Simulation summary

According to r2SCAN+rVV10, PrB6(111)/InBi(001) has an interface separation energy of 0.543 J/m^2, a d_min (film–substrate) of 2.69 angstrom and a work function of PrB6 minus that of InBi of -0.356 eV.
At the r²SCAN level, L12 LuGa3 shows a total magnetic moment per atom of 0.00 Bohr magnetons per atom.
According to r2SCAN+rVV10 with HSE06 band edges, P63/mmc Na3As(0001) on P63/mmc WSe2(0001) has a band offset VBM(Na3As) − VBM(WSe2) of 0.923 eV and a band offset CBM(Na3As) − CBM(WSe2) of 0.224 eV.
According to r2SCAN+rVV10, SiGe(110)/NaInS2(10-14) has an interface separation energy of 0.807 J/m^2, a d_min (film–substrate) of 2.24 angstrom and a dipole potential step across the interface of 1.92 eV.
At the r2SCAN+rVV10 level, Ir(100)/B6P(10-11), lattice match 3 shows a d_min (film–substrate) of 2.17 angstrom and a dipole potential step across the interface of -0.203 eV.
According to r²SCAN, LaNi2Al5 [Immm] has a D_calc of 4.78 g cm⁻³, a signed distance to the hull of all other phases (positive above) of -33 meV per atom, a cohesive energy E_c of 4.54 eV/atom and a DOS at the Fermi level of 0.31 per eV per atom.
At the r2SCAN+rVV10 with HSE06 band edges level, LaOBr on antimonene (remark: this method failed a lab check: barrier for holes) shows a band offset VBM(antimonene) − VBM(LaOBr) of 3.06 eV.
At the r2SCAN+rVV10 level, GdSb(100)/BaAu2P4(001) shows a d_min (film–substrate) of 2.60 angstrom.
According to r2SCAN with HSE06 band edges, Al3Zr in contact with amorphous ZrO2 (remark: a learned potential made the glass; doubtful) has a p-SBH of 4.18 eV.
According to r2SCAN+rVV10 with HSE06 band edges, the Pt(100)/ML PbI2 contact (remark: the sheet didn't stay whole; this method failed a lab check: a barrier's change between two contacts, against spectra) has a p-SBH of 1.42 eV.
According to r2SCAN+rVV10, HfN(100)/RbI(100) has a d_min (film–substrate) of 3.40 angstrom and a dipole potential step across the interface of 0.665 eV.
At the r2SCAN+rVV10 with HSE06 band edges level, LaOS(110) on top of LaOF(101) shows a band offset VBM(LaOS) − VBM(LaOF) of 2.96 eV and a band offset CBM(LaOS) − CBM(LaOF) of -0.918 eV.
At the r2SCAN+rVV10 with HSE06 band edges level, Pb(001) deposited on CaWO4(001) shows an n-SBH of 0.957 eV.
At the r2SCAN+rVV10 level, Hf3Te2(001)/Au(100) shows an interface separation energy of 0.773 J/m^2, a d_min (film–substrate) of 2.82 angstrom and a work function of Hf3Te2 minus that of Au of -1.11 eV.
According to r2SCAN+rVV10 with HSE06 band edges, LaSeF(0001) on top of MoSe2(0001) has a band offset VBM(LaSeF) − VBM(MoSe2) of -1.48 eV and a band offset CBM(LaSeF) − CBM(MoSe2) of -0.432 eV.
According to r2SCAN+rVV10 with HSE06 band edges, MgAl2Se4 on ZrSSe (remark: unreliable, as it has next to no gap) has a band offset CBM(MgAl2Se4) − CBM(ZrSSe) of 1.61 eV.